Simulation summary

Task: estimate the HSEsol result for the (100) surface of SrRuSi3 (I4mm) (6.3 Å film).
Answer: work function Φ 3.7 eV

Q: What does rMS-RPBEl give for a sodium-on-tantalum substitution (Na_{Ta}) in L12 Rh3Ta (1 of 8 replaced)?
A: The DOS within ~0.4 eV of EF is 0.641 states/eV per atom.